GeSiO4 [Cmmm]
functional: r²SCAN+rVV10
shear modulus: 184 GPa
Young's modulus: 456 GPa

Cs2In2TeS3 [Cm]
functional: r²SCAN+rVV10
shear modulus: 6 GPa
Young's modulus: 17 GPa

hexagonal InNb3S6 [#189]
functional: r²SCAN
shear modulus: 32 GPa
Young's modulus: 81 GPa

AlB2-type zirconium diboride
functional: r²SCAN
shear modulus: 239 GPa
Young's modulus: 540 GPa
experiment: shear modulus = 220 GPa (ceramic, >95% dense), Young's modulus = 490 GPa (hexagonal, 293 K)

cubic ordered Hf0.75Zr0.25N [#221]
functional: r²SCAN
shear modulus: 165 GPa
Young's modulus: 413 GPa

tetragonal Sc4Nb5C4N5 [#107]
functional: r²SCAN
shear modulus: 191 GPa
Young's modulus: 461 GPa

monoclinic ordered Ti2NbGa0.5Al0.5H [#5]
functional: r²SCAN
shear modulus: 60 GPa
Young's modulus: 157 GPa

triclinic Cs3SrBiZrTe3 [#2]
functional: r²SCAN
shear modulus: 5 GPa
Young's modulus: 13 GPa